DFT results

formula, space group, case, method, orientation-averaged phonon thermal conductivity at room temperature from the Boltzmann transport equation using r²SCAN and a modified mass for one element [W/(m·K)], maximum directional κL at room temperature from the r2SCAN phonon Boltzmann transport equation with one element's mass modified [W/(m·K)], "r2SCAN BTE phonon thermal conductivity κph in the direction of poorest heat conduction at room temperature, with one element assigned a different mass [W/(m·K)]", "lattice thermal conductivity anisotropy κ_max/κ_min at room temperature with one element's mass changed (BTE, r2SCAN)", "orientationally averaged lattice thermal conductivity κl at room temperature with monoisotopic elements and mass substitution on one species (Peierls–Boltzmann equation, r2SCAN) [W/(m·K)]", "mean fractional linewidth ⟨Γ/ω⟩ at room temperature from the phonon BTE (r2SCAN, one element assigned a different mass) [%]"
CuPt2S4, P2/m, "temperature: 300, mass of: Cu, mass: 254.0", "Boltzmann equation in r2SCAN, with Cu's mass set to 254", 4.42, 5.36, 3.75, 1.43, 4.47, 1.40